Simulation summary

With DD-r2SCANH with spin-orbit coupling, we obtain for K4CdBeO4 (I222) an excess of the least direct gap over the band gap by DD-r2SCANH of 0.23 eV.

Calculations on the Pd3Ag overlayer on Ru(0001) (−1.5% strain, 200 °C) with VASP (RPBE) yield a d-band centre of -2.13 eV, a lowest exchange energy with the second layer of 1.50 eV, a C-O stretch of atop CO of 2054 cm⁻¹ and a CO coverage of 0.078 ML.

Calculations on the (11-20) surface of ZnAlAsSe (R3m) with r2SCAN+rVV10 yield a surface energy of 0.77 J/m².

Calculations on Cd2SnS4 (No. 121) with HSE06+D3 yield a computed band gap of 2.70 eV.

Calculations on the Hf3Os(110) surface (No. 221) with PBE yield a surface energy of 1.23 J/m².

With the study of a defect (r2SCAN+rVV10, against HSE06's band edges, with one trapped carrier's self-interaction removed), we obtain for a P_S center in InAlS3 (No. 36) a defect's formation energy in mid-gap, under the growth that favours it of 1.33 eV, a peak energy of the acceptor's emission of 1.28 eV and a defect's classical barrier to capture of 0.83 eV.

Calculations on stibioclaudetite (SbAsO3) with rev-vdW-DF2 yield a density of 5.02 g/cm³ and an energy above competing phases of -17 meV/atom.

Calculations on RaPaF7 (No. 11) (element: F, temperature: 800, vacancies: 0) with PET-MAD corrected by r2SCAN, by classical dynamics yield a log10 of F's tracer diffusion coefficient (or its upper limit) at 800 K in the perfect crystal, in dynamics under a potential corrected by DFT of -5.38 cm²/s.